Relaxed structures from a DFT study of an O vacancy near the interface of orthorhombic HfO2(100) on amorphous SiO2

They can include metastable forms and reference structures, such as a clean host or a free molecule. Learned potentials proposed many of the starting structures, and made any amorphous part.

A reaction's end (H2Hf50O173Si37), relaxed in r2SCAN:
262
Lattice="11.2608 0 0 0.0512 11.2991 0 0 0 25.829" pbc="T T T"
O 11.158 10.22 0.02
O 6.71 1.067 0.101
O 2.862 6.015 0.111
O 4.922 7.654 0.222
O 9.267 1.883 0.267
O 0.346 6.759 0.29
O 7.23 8.847 0.291
O 4.856 4.142 0.41
O 2.441 10.923 0.384
Hf 2.395 1.834 0.947
Hf 9.068 4.097 0.936
Hf 1.088 4.958 0.958
Hf 3.533 9.299 1.097
Hf 11.241 8.565 1.168
Hf 5.872 2.78 1.329
Hf 4.596 5.876 1.267
Hf 6.796 10.701 1.252
Hf 10.415 0.603 1.428
Hf 8.189 7.362 1.394
O 8.746 10.693 1.745
O 4.218 1.583 1.781
O 10.859 3.674 1.835
O 6.537 6.171 1.861
O 1.84 8.406 1.883
O 7.657 3.307 2.398
O 2.005 3.374 2.44
O 5.316 10.04 2.402
O 0.934 1.076 2.451
O 9.885 7.887 2.537
O 3.183 5.548 2.627
O 8.845 5.571 2.57
O 4.139 7.863 2.649
O 6.457 1.01 2.705
O 10.986 10.176 2.665
O 0.701 6.094 2.938
O 5.276 3.971 3.029
O 7.477 8.589 3.01
O 3.007 10.656 3.021
O 9.751 1.608 3.109
Hf 4.588 0.502 3.602
Hf 0.249 2.825 3.61
Hf 7.013 5.081 3.631
Hf 2.401 7.283 3.61
Hf 9.226 9.642 3.704
Hf 7.906 1.795 4.01
Hf 3.406 4.042 4.004
Hf 10.248 6.262 4.012
Hf 5.624 8.54 3.962
Hf 1.246 10.82 3.976
O 3.457 1.941 4.456
O 10.282 4.199 4.521
O 5.78 6.472 4.477
O 1.23 8.728 4.499
O 8.04 11.035 4.513
O 0.484 1.27 5.025
O 7.252 3.54 5.045
O 9.513 8.056 5.042
O 5.023 10.299 5.014
O 2.719 5.785 5.101
O 1.65 3.52 5.223
O 8.415 5.787 5.205
O 3.906 8.031 5.246
O 10.656 10.322 5.249
O 6.122 1.28 5.291
O 4.627 4.225 5.725
O 0.15 6.486 5.73
O 6.895 8.768 5.693
O 2.427 11.023 5.726
O 9.099 1.996 5.763
Hf 2.269 1.776 6.272
Hf 9.044 4.053 6.286
Hf 4.531 6.301 6.271
Hf 0.05 8.581 6.262
Hf 6.797 10.838 6.267
Hf 10.302 0.607 6.607
Hf 8.063 7.376 6.589
Hf 3.608 9.615 6.608
Hf 5.81 2.849 6.653
Hf 1.332 5.092 6.658
O 6.375 6.174 7.114
O 1.885 8.483 7.133
O 8.621 10.751 7.14
O 4.081 1.712 7.179
O 10.865 3.932 7.183
O 0.81 1.113 7.611
O 9.841 7.904 7.631
O 5.366 10.179 7.637
O 7.583 3.404 7.711
O 3.118 5.616 7.683
O 8.729 5.635 7.837
O 4.234 7.913 7.848
O 10.979 10.154 7.814
O 6.467 1.135 7.928
O 1.95 3.357 7.937
O 7.472 8.488 8.338
O 9.711 1.708 8.432
O 5.212 3.906 8.435
O 0.735 6.21 8.36
O 3.033 10.745 8.379
Hf 4.691 0.621 8.941
Hf 6.898 5.173 8.91
Hf 2.469 7.371 8.878
Hf 9.154 9.684 8.861
Hf 0.158 2.843 8.951
Hf 10.143 6.373 9.189
Hf 1.191 10.775 9.16
Hf 7.864 1.886 9.33
Hf 5.648 8.639 9.276
Hf 3.387 3.998 9.35
O 5.635 6.536 9.686
O 1.182 8.714 9.66
O 10.274 4.295 9.874
O 8.117 11.168 9.861
O 3.458 1.92 9.963
O 0.565 1.199 10.153
O 9.537 8.114 10.22
O 5.1 10.402 10.227
O 2.678 5.78 10.257
O 10.616 10.333 10.348
O 7.255 3.68 10.422
O 8.357 5.92 10.398
O 3.83 8.138 10.529
O 6.102 1.437 10.585
O 1.562 3.497 10.658
O 11.228 6.5 11.048
O 6.911 8.866 10.952
O 9.07 2.15 11.147
O 4.595 4.255 11.057
O 2.235 10.809 11.136
Hf 4.401 6.353 11.438
Hf 0.097 8.611 11.427
Hf 2.142 1.554 11.537
Hf 9.003 4.221 11.515
Hf 6.684 10.892 11.606
Hf 9.993 0.411 11.697
Hf 8.177 7.518 11.83
Hf 1.17 5.195 11.908
Hf 5.886 3.032 12.095
O 6.322 6.302 12.157
O 1.779 8.199 12.312
Hf 3.309 9.451 12.304
O 8.453 10.877 12.447
O 0.309 1.448 12.697
O 10.749 3.883 12.683
O 2.946 5.797 12.832
O 3.505 1.059 12.939
O 9.844 8.146 12.873
O 10.986 10.268 12.915
O 8.743 5.78 12.971
O 5.143 10.345 13.049
O 6.124 1.238 13.099
O 7.455 3.773 13.236
O 4.569 7.695 13.171
O 1.886 3.286 13.317
O 7.247 8.217 13.539
Si 0.28 2.791 13.619
O 4.573 3.464 13.592
Si 6.055 7.175 13.568
Si 4.807 0.509 13.751
H 8.942 1.918 13.81
O 0.761 5.829 13.826
H 8.885 1.19 13.96
Si 10.284 9.261 13.987
Si 7.796 5.135 14.145
O 2.675 9.868 14.167
Si 2.246 6.143 14.342
Si 3.193 3.547 14.383
O 6.452 5.968 14.623
O 0.263 8.715 14.851
O 9.13 9.675 15.045
O 2.912 4.921 15.186
O 2.491 7.468 15.217
Si 1.834 8.962 15.194
O 4.799 0.672 15.382
O 2.929 2.37 15.466
O 8.708 5.011 15.478
Si 11.178 1.992 15.845
O 0.365 0.431 15.863
O 9.602 1.97 16.271
Si 4.165 1.838 16.352
O 9.403 7.449 16.408
O 5.148 3.136 16.539
Si 9.12 9.045 16.553
Si 9.398 5.863 16.692
O 1.726 9.649 16.686
O 0.709 2.893 16.943
O 10.86 5.225 16.98
Si 0.488 10.629 17.078
O 7.686 9.252 17.329
O 10.341 9.815 17.315
O 7.572 3.102 17.376
Si 8.893 2.271 17.697
Si 6.099 3.578 17.774
O 3.703 1.423 17.859
Si 11.233 3.953 17.928
O 8.665 5.596 18.095
O 6.127 5.157 18.169
O 0.659 0.211 18.433
O 8.491 0.916 18.471
O 9.944 3.166 18.549
Si 7.047 8.983 18.821
Si 7.367 5.864 18.987
O 5.617 2.72 19.057
O 0.888 4.384 19.166
O 7.344 7.451 19.199
O 5.443 9.077 19.16
Si 4.275 1.859 19.333
O 1.396 6.93 19.625
O 0.734 9.427 19.848
O 7.762 10.057 19.796
Si 8.536 0.14 19.888
Si 0.373 10.983 19.931
O 4.677 0.519 20.112
Si 1.266 5.459 20.289
O 10.091 11.122 20.304
O 3.344 2.69 20.388
O 7.513 5.176 20.436
Si 1.591 8.268 20.516
O 3.138 8.736 20.523
Si 4.747 8.804 20.619
O 2.701 5.132 20.927
O 7.958 1.091 21.043
O 1.128 0.472 21.072
O 5.145 4.379 21.198
O 5.285 7.446 21.326
Si 3.631 3.933 21.428
O 0.224 5.534 21.54
Si 4.739 0.195 21.701
Si 6.636 4.682 21.699
O 5.179 9.938 21.701
O 0.935 8.002 21.984
Si 7.29 1.741 22.335
O 7.309 3.342 22.269
O 3.333 0.418 22.412
Si 1.758 0.672 22.535
O 5.795 1.146 22.466
Si 0.425 6.637 22.729
O 6.523 5.797 22.869
Si 5.492 7.047 22.886
O 3.432 3.699 23.028
O 1.457 2.153 23.121
O 4.09 6.733 23.607
O 10.339 6.708 23.619
O 1.245 10.903 23.631
O 8.118 1.401 23.699
O 1.616 6.281 23.748
O 6.189 8.247 23.744
Si 2.559 2.865 24.12
Si 2.809 6.98 24.608
O 3.349 1.752 24.963
O 2.637 8.499 25.138
Si 7.909 1.906 25.204
Si 10.143 6.411 25.221
Si 5.861 8.691 25.242
Si 1.143 11.067 25.221
O 1.885 3.579 25.476
O 10.639 4.767 25.497
O 7.416 3.405 25.578
O 5.185 10.113 25.622
O 0.585 1.235 25.747
O 8.595 5.868 25.789
O 9.638 7.958 25.81

A reaction's end (H2Hf50O173Si37), relaxed in r2SCAN:
262
Lattice="11.2608 0 0 0.0512 11.2991 0 0 0 25.829" pbc="T T T"
O 11.142 10.234 0.031
O 6.709 1.062 0.089
O 2.864 6.004 0.196
O 4.919 7.632 0.228
O 9.269 1.882 0.253
O 0.322 6.758 0.325
O 7.224 8.846 0.262
O 4.878 4.156 0.383
O 2.438 10.909 0.39
Hf 2.396 1.844 0.95
Hf 9.057 4.102 0.923
Hf 1.074 4.946 0.938
Hf 3.531 9.275 1.071
Hf 11.232 8.58 1.176
Hf 6.791 10.694 1.239
Hf 5.878 2.786 1.309
Hf 4.614 5.855 1.307
Hf 10.411 0.622 1.431
Hf 8.189 7.384 1.39
O 8.741 10.71 1.738
O 4.219 1.611 1.778
O 10.847 3.674 1.823
O 6.55 6.202 1.861
O 1.83 8.426 1.882
O 7.652 3.327 2.381
O 2.004 3.406 2.419
O 5.298 10.065 2.384
O 0.933 1.103 2.453
O 9.875 7.912 2.541
O 8.85 5.59 2.557
O 4.129 7.896 2.646
O 6.458 1.023 2.694
O 3.204 5.581 2.678
O 10.981 10.2 2.668
O 0.703 6.108 2.942
O 5.272 4.018 2.992
O 7.465 8.636 2.986
O 3 10.692 3.036
O 9.745 1.627 3.107
Hf 4.582 0.529 3.592
Hf 0.246 2.856 3.605
Hf 7.017 5.114 3.625
Hf 2.393 7.31 3.609
Hf 9.218 9.676 3.701
Hf 7.9 1.821 4.001
Hf 3.406 4.071 4.015
Hf 10.248 6.291 4.003
Hf 5.615 8.576 3.953
Hf 1.242 10.853 3.978
O 3.461 1.973 4.455
O 10.272 4.229 4.501
O 5.779 6.511 4.461
O 1.221 8.762 4.495
O 8.037 11.067 4.514
O 0.479 1.309 5.024
O 7.246 3.571 5.026
O 9.504 8.095 5.036
O 5.018 10.336 5.009
O 2.708 5.826 5.117
O 1.649 3.558 5.206
O 8.408 5.826 5.188
O 3.902 8.073 5.242
O 6.119 1.314 5.287
O 10.647 10.36 5.252
O 4.633 4.269 5.709
O 0.138 6.526 5.724
O 6.889 8.812 5.68
O 2.416 11.065 5.733
O 9.092 2.034 5.752
Hf 2.261 1.819 6.269
Hf 9.042 4.093 6.269
Hf 4.522 6.348 6.263
Hf 0.046 8.624 6.255
Hf 6.793 10.877 6.265
Hf 10.298 0.653 6.604
Hf 5.809 2.887 6.643
Hf 8.06 7.424 6.574
Hf 3.608 9.665 6.604
Hf 1.333 5.14 6.65
O 10.871 3.967 7.141
O 6.365 6.232 7.094
O 1.884 8.532 7.119
O 4.072 1.76 7.185
O 8.611 10.81 7.151
O 0.805 1.164 7.611
O 9.834 7.963 7.623
O 5.357 10.233 7.633
O 7.58 3.451 7.683
O 3.122 5.665 7.682
O 8.714 5.695 7.803
O 4.235 7.972 7.846
O 10.974 10.205 7.818
O 6.463 1.179 7.93
O 1.954 3.404 7.916
O 0.737 6.266 8.339
O 7.47 8.553 8.327
O 9.711 1.754 8.419
O 5.206 3.953 8.409
O 3.027 10.796 8.389
Hf 4.679 0.677 8.945
Hf 0.146 2.91 8.93
Hf 6.886 5.231 8.879
Hf 2.468 7.444 8.863
Hf 9.155 9.742 8.866
Hf 10.134 6.442 9.154
Hf 1.181 10.841 9.166
Hf 7.865 1.944 9.313
Hf 3.383 4.055 9.338
Hf 5.652 8.702 9.277
O 1.181 8.78 9.647
O 10.208 4.365 9.748
O 5.642 6.604 9.671
O 8.161 11.232 9.919
O 3.457 1.957 10.027
O 0.564 1.277 10.157
O 2.701 5.861 10.231
O 9.528 8.184 10.222
O 5.114 10.465 10.218
O 7.23 3.736 10.357
O 8.341 5.998 10.372
O 10.617 10.396 10.361
O 3.837 8.216 10.533
O 6.111 1.488 10.567
O 1.589 3.582 10.603
O 4.61 4.332 11.022
O 11.237 6.6 10.975
O 6.934 8.934 10.962
O 9.042 2.226 11.129
O 2.163 10.848 11.161
Hf 8.968 4.301 11.441
Hf 4.422 6.428 11.423
Hf 0.094 8.687 11.417
Hf 2.083 1.611 11.555
Hf 6.677 10.951 11.62
Hf 9.92 0.464 11.704
Hf 1.214 5.322 11.799
Hf 8.186 7.569 11.841
Hf 5.855 3.063 12.045
O 6.341 6.368 12.143
O 10.832 4.073 12.294
O 1.775 8.216 12.299
Hf 3.274 9.506 12.342
O 8.4 11.056 12.565
O 0.095 1.612 12.705
O 3.002 5.789 12.811
O 9.863 8.185 12.88
O 3.389 0.964 12.98
O 8.741 5.796 12.976
O 10.962 10.321 12.957
O 5.141 10.353 13.035
O 6.031 1.275 13.059
O 7.416 3.798 13.172
O 4.578 7.738 13.162
O 1.808 3.27 13.301
Si 0.127 3.062 13.453
O 4.476 3.392 13.515
Si 6.061 7.221 13.565
O 7.26 8.256 13.556
Si 4.758 0.506 13.739
O 0.785 5.813 13.761
Si 10.339 9.258 14.031
Si 7.764 5.128 14.115
Si 2.273 6.072 14.3
O 2.708 9.817 14.252
Si 3.129 3.468 14.36
H 10.575 3.475 14.587
O 6.438 5.987 14.599
H 0.646 1.869 14.835
O 0.332 8.66 14.845
O 2.871 4.837 15.165
O 2.567 7.366 15.186
Si 1.898 8.839 15.236
O 9.222 9.577 15.164
O 4.801 0.638 15.37
O 2.917 2.315 15.475
O 8.625 4.89 15.465
Si 0.073 1.562 16.127
O 0.439 11.295 16.099
O 9.713 1.714 16.287
Si 4.168 1.795 16.343
O 9.464 7.238 16.351
O 5.143 3.096 16.522
Si 9.184 8.82 16.61
Si 9.415 5.659 16.667
O 1.815 9.287 16.821
O 10.835 4.894 16.898
O 0.757 2.565 17.204
O 7.59 2.928 17.246
Si 0.567 10.207 17.288
O 7.745 9.035 17.37
O 10.41 9.427 17.507
Si 8.875 2.067 17.641
Si 6.155 3.466 17.728
O 3.733 1.354 17.85
Si 11.186 3.726 17.987
O 6.227 5.035 18.145
O 8.751 5.478 18.123
O 8.399 0.74 18.423
O 9.867 2.961 18.566
O 0.845 11.155 18.576
Si 7.087 8.828 18.859
O 5.681 2.616 19.024
Si 7.44 5.727 19.009
O 0.752 4.293 19.229
O 5.477 8.948 19.156
Si 4.323 1.782 19.317
O 7.376 7.304 19.278
O 1.308 6.844 19.673
O 7.787 9.918 19.832
Si 8.484 0.047 19.884
O 4.712 0.449 20.115
Si 0.336 10.849 20.077
O 0.545 9.272 20.201
Si 1.2 5.364 20.325
O 10.056 11.156 20.304
O 3.383 2.622 20.357
O 3.106 8.681 20.392
O 7.564 5.023 20.452
Si 1.594 8.145 20.598
Si 4.713 8.709 20.586
O 2.663 5.036 20.897
O 7.877 1.018 21.01
O 1.086 0.441 21.132
O 5.136 4.36 21.133
O 5.194 7.354 21.332
Si 3.639 3.872 21.393
O 0.214 5.424 21.62
Si 4.725 0.105 21.702
Si 6.62 4.603 21.692
O 5.117 9.837 21.682
O 1.187 7.798 22.127
Si 7.258 1.646 22.342
O 7.217 3.246 22.299
O 3.322 0.365 22.401
O 5.79 1.003 22.515
Si 1.758 0.647 22.567
O 6.504 5.735 22.847
Si 0.486 6.498 22.817
Si 5.455 6.971 22.889
O 3.473 3.642 22.999
O 1.474 2.136 23.133
O 4.068 6.641 23.638
O 10.374 6.708 23.638
O 8.129 1.346 23.691
O 6.155 8.182 23.732
O 1.243 10.88 23.658
O 1.612 6.076 23.887
Si 2.588 2.85 24.116
Si 2.804 6.903 24.651
O 3.365 1.738 24.97
O 2.622 8.439 25.128
Si 7.914 1.89 25.186
Si 10.138 6.419 25.235
Si 5.849 8.662 25.226
Si 1.137 11.067 25.242
O 7.425 3.394 25.548
O 1.905 3.572 25.465
O 10.63 4.766 25.486
O 5.17 10.087 25.595
O 0.591 1.242 25.753
O 8.59 5.88 25.785
O 9.635 7.973 25.806

A reaction's end (H2Hf50O173Si37), relaxed in r2SCAN:
262
Lattice="11.2608 0 0 0.0512 11.2991 0 0 0 25.829" pbc="T T T"
O 11.153 10.225 0.026
O 6.707 1.067 0.103
O 2.857 6.01 0.12
O 4.915 7.655 0.22
O 9.267 1.88 0.26
O 0.339 6.757 0.288
O 7.227 8.847 0.279
O 4.861 4.144 0.402
O 2.442 10.921 0.383
Hf 2.398 1.839 0.94
Hf 9.066 4.097 0.93
Hf 1.083 4.955 0.947
Hf 3.533 9.293 1.084
Hf 11.242 8.566 1.164
Hf 6.798 10.699 1.248
Hf 5.878 2.784 1.323
Hf 4.599 5.874 1.265
Hf 10.418 0.609 1.428
Hf 8.19 7.37 1.388
O 8.748 10.699 1.743
O 4.221 1.593 1.775
O 10.857 3.677 1.831
O 6.539 6.182 1.855
O 1.839 8.413 1.88
O 0.939 1.087 2.45
O 7.661 3.316 2.392
O 2.01 3.388 2.429
O 5.316 10.051 2.398
O 9.884 7.898 2.533
O 3.196 5.564 2.634
O 8.848 5.582 2.566
O 6.461 1.017 2.705
O 4.139 7.882 2.651
O 10.991 10.185 2.667
O 0.706 6.106 2.935
O 5.282 3.986 3.019
O 7.478 8.606 3.002
O 3.011 10.671 3.025
O 9.756 1.616 3.107
Hf 4.59 0.513 3.596
Hf 0.256 2.839 3.605
Hf 7.019 5.097 3.626
Hf 2.404 7.296 3.608
Hf 9.229 9.656 3.701
Hf 7.912 1.808 4.006
Hf 3.416 4.059 4.003
Hf 10.254 6.278 4.007
Hf 5.628 8.559 3.961
Hf 1.252 10.835 3.976
O 3.47 1.959 4.455
O 10.288 4.216 4.511
O 5.79 6.492 4.471
O 1.24 8.746 4.5
O 8.05 11.05 4.516
O 0.493 1.288 5.023
O 7.261 3.558 5.038
O 9.521 8.076 5.04
O 5.032 10.32 5.018
O 2.729 5.806 5.099
O 1.659 3.541 5.212
O 8.422 5.808 5.203
O 6.136 1.299 5.296
O 3.919 8.053 5.255
O 10.664 10.339 5.253
O 4.641 4.248 5.719
O 0.158 6.509 5.724
O 6.903 8.791 5.694
O 2.438 11.045 5.729
O 9.109 2.017 5.757
Hf 2.282 1.799 6.267
Hf 9.055 4.075 6.277
Hf 4.548 6.324 6.269
Hf 0.06 8.603 6.262
Hf 6.808 10.86 6.272
Hf 10.311 0.628 6.604
Hf 5.827 2.87 6.649
Hf 1.348 5.119 6.648
Hf 8.076 7.404 6.588
Hf 3.625 9.643 6.614
O 6.389 6.204 7.112
O 1.898 8.513 7.133
O 8.631 10.778 7.147
O 4.09 1.746 7.188
O 10.878 3.958 7.163
O 0.822 1.14 7.607
O 9.852 7.937 7.631
O 7.601 3.434 7.703
O 3.135 5.646 7.672
O 5.38 10.21 7.65
O 8.746 5.668 7.835
O 10.99 10.183 7.826
O 6.472 1.17 7.937
O 1.964 3.386 7.915
O 4.252 7.949 7.862
O 0.753 6.248 8.348
O 7.488 8.518 8.345
O 9.721 1.736 8.42
O 5.238 3.944 8.423
O 3.046 10.774 8.39
Hf 0.163 2.873 8.925
Hf 6.926 5.205 8.906
Hf 2.483 7.408 8.87
Hf 9.165 9.721 8.878
Hf 4.697 0.654 8.961
Hf 10.161 6.416 9.181
Hf 1.2 10.817 9.166
Hf 7.878 1.916 9.33
Hf 3.419 4.011 9.321
Hf 5.67 8.688 9.291
O 5.668 6.58 9.689
O 1.209 8.755 9.671
O 10.303 4.347 9.84
O 8.117 11.194 9.866
O 3.468 1.955 9.976
O 0.568 1.242 10.152
O 2.704 5.801 10.228
O 9.568 8.15 10.23
O 5.111 10.441 10.254
O 7.268 3.716 10.403
O 8.388 5.958 10.402
O 10.63 10.377 10.369
O 3.851 8.172 10.544
O 6.127 1.473 10.598
O 1.582 3.533 10.596
O 4.611 4.295 11.044
O 11.279 6.547 11.038
O 6.959 8.92 10.971
O 9.1 2.203 11.124
O 2.215 10.856 11.158
Hf 4.444 6.386 11.418
Hf 0.122 8.669 11.438
Hf 9.037 4.255 11.506
Hf 2.109 1.616 11.58
Hf 6.73 10.947 11.637
Hf 10.065 0.497 11.719
Hf 1.203 5.174 11.781
Hf 8.207 7.546 11.842
Hf 5.907 3.066 12.087
O 6.357 6.329 12.154
O 1.798 8.269 12.348
Hf 3.323 9.522 12.298
O 8.48 11.088 12.508
O 10.81 3.977 12.557
O 0.295 1.605 12.686
O 2.905 5.864 12.769
O 3.493 1.078 12.947
O 9.873 8.198 12.881
O 11 10.325 12.947
O 8.777 5.809 12.998
O 6.103 1.287 13.107
O 5.163 10.377 13.061
O 7.49 3.789 13.214
O 4.585 7.678 13.193
O 1.911 3.346 13.276
O 7.265 8.241 13.547
O 4.587 3.52 13.575
Si 6.084 7.187 13.574
Si 4.798 0.54 13.758
Si 0.25 2.955 13.751
O 0.781 6.027 13.835
Si 10.323 9.298 14.018
Si 7.819 5.133 14.148
O 2.713 9.935 14.183
Si 2.365 6.248 14.296
Si 3.197 3.583 14.351
H 0.321 5.284 14.364
O 6.479 5.974 14.622
H 0.159 4.127 14.766
O 0.318 8.733 14.853
O 2.923 4.984 15.129
O 9.164 9.633 15.096
O 2.577 7.536 15.203
Si 1.882 9.018 15.205
O 4.774 0.711 15.387
O 2.913 2.433 15.452
O 8.705 4.962 15.491
Si 11.091 1.815 15.777
O 0.29 0.258 15.882
O 9.505 1.819 16.22
Si 4.129 1.875 16.349
O 9.419 7.369 16.408
O 5.101 3.175 16.556
Si 9.139 8.964 16.586
Si 9.394 5.79 16.725
O 1.77 9.606 16.734
O 0.614 2.731 16.911
O 10.85 5.134 16.998
Si 0.485 10.528 17.131
O 7.531 3.048 17.347
O 7.703 9.167 17.358
O 10.367 9.674 17.39
Si 8.829 2.168 17.647
O 3.666 1.433 17.848
Si 6.083 3.559 17.784
Si 11.193 3.812 17.902
O 8.667 5.541 18.131
O 6.133 5.131 18.202
O 0.652 0.145 18.459
O 8.41 0.835 18.453
O 9.88 3.057 18.507
Si 7.044 8.92 18.843
Si 7.376 5.816 19.031
O 5.6 2.689 19.061
O 5.431 8.992 19.138
O 0.828 4.258 19.163
Si 4.254 1.833 19.325
O 7.367 7.401 19.258
O 1.275 6.843 19.588
O 7.711 10.015 19.828
Si 8.493 0.096 19.886
O 0.699 9.373 19.88
Si 0.338 10.929 19.951
O 4.653 0.482 20.089
Si 1.198 5.369 20.26
O 10.05 11.074 20.291
O 3.327 2.656 20.389
O 3.107 8.591 20.432
O 7.514 5.116 20.474
Si 1.547 8.171 20.479
Si 4.706 8.717 20.582
O 2.659 5.097 20.875
O 7.945 1.075 21.035
O 1.077 0.438 21.088
O 5.111 4.381 21.181
O 5.272 7.389 21.322
Si 3.6 3.918 21.407
O 0.2 5.442 21.553
Si 4.7 0.137 21.675
Si 6.598 4.642 21.717
O 5.078 9.867 21.667
O 0.943 7.911 21.968
Si 7.259 1.684 22.338
O 7.22 3.285 22.298
O 3.306 0.407 22.391
Si 1.732 0.654 22.534
O 5.789 1.032 22.462
Si 0.417 6.563 22.724
O 6.493 5.757 22.89
Si 5.475 7.018 22.888
O 3.401 3.696 23.009
O 1.436 2.137 23.119
O 4.068 6.722 23.609
O 10.331 6.681 23.611
O 1.236 10.887 23.639
O 8.105 1.369 23.699
O 6.176 8.226 23.735
O 1.601 6.23 23.763
Si 2.542 2.857 24.106
Si 2.788 6.962 24.608
O 3.341 1.751 24.951
O 2.618 8.484 25.135
Si 7.908 1.899 25.197
Si 10.138 6.408 25.216
Si 5.856 8.686 25.232
Si 1.141 11.065 25.226
O 1.877 3.576 25.466
O 10.635 4.763 25.492
O 7.419 3.4 25.568
O 5.182 10.109 25.612
O 0.587 1.235 25.748
O 8.592 5.869 25.788
O 9.637 7.959 25.801
